Formula; Symmetry; System; Functional; Remark; Result
ordered Ge₀.₅Si₀.₅O₂; P-42₁m; +0.5% axial strain in the [001] direction; PET-MAD-S 1.6 (machine-learned potential); -; "E_strained − E_unstrained 0.346 meV/atom; stress along the uniaxial loading direction (positive for tension) 2.578 GPa"
MnFe₂; C2/m; -2.25% strain along [100], no Poisson relaxation; MACE-MPA-0 (machine-learned potential); doubtful; "E_strained − E_unstrained 5.054 meV/atom; stress along the uniaxial loading direction (positive for tension) -7.069 GPa"
cubic CsSnBr3; Pm-3m; +1.2% biaxial strain in the (111) plane; GGA-PBEsol; -; "E_strained − E_unstrained 0.780 meV/atom; avg. in-plane stress (+ = tension) 0.274 GPa"
In2Ga3Al3N8; Pm; +1.12% shear strain between [001] and [010]; MACE-MPA-0 (machine-learned potential); -; "E_strained − E_unstrained 0.328 meV/atom; τ_shear 0.762 GPa"
ordered NbAs₀.₂₅P₀.₇₅; C2; ε_biax = -2% in the (010) plane; GGA-PBEsol; -; "E_strained − E_unstrained 15.51 meV/atom; avg. in-plane stress (+ = tension) -7.606 GPa"
NbAs; I41md; +3% uniaxial strain along [100]; r²SCAN; -; "E_strained − E_unstrained 9.163 meV/atom; stress along the uniaxial loading direction (positive for tension) 5.476 GPa"
FeCoPtNi; Pmmm; ε_biax = -1% in the (001) plane; EAM (force field); -; "E_strained − E_unstrained 0.978 meV/atom; avg. in-plane stress (+ = tension) -1.389 GPa"
Cd₃SeTe₂; P3m1; +2% axial strain in the [0001] direction; PET-MAD-S 1.6 (machine-learned potential); -; "E_strained − E_unstrained 1.973 meV/atom; stress along the uniaxial loading direction (positive for tension) 1.004 GPa"
PbZrO₃; Amm2; ε_biax = +0.8% in the (010) plane; PET-OMat-S (machine-learned potential); -; "E_strained − E_unstrained 1.247 meV/atom; avg. in-plane stress (+ = tension) 1.550 GPa"
Li₂FeCoP₂; P-4m2; (001) in-plane biaxial strain of +1%, no out-of-plane cell relaxation; GGA-PBE; -; "E_strained − E_unstrained 1.903 meV/atom; avg. in-plane stress (+ = tension) 2.493 GPa"
sinoite (Si₂N₂O); -; ε_biax = +2% in the (001) plane; GGA-PBEsol; doubtful; E_strained − E_unstrained 10.13 meV/atom
ordered W₀.₅Mo₀.₅Se₂; P2₁/m; +1.2% axial strain in the [100] direction; SevenNet-l3i5+D3(BJ) (machine-learned potential); -; "E_strained − E_unstrained 0.752 meV/atom; stress along the uniaxial loading direction (positive for tension) 0.986 GPa"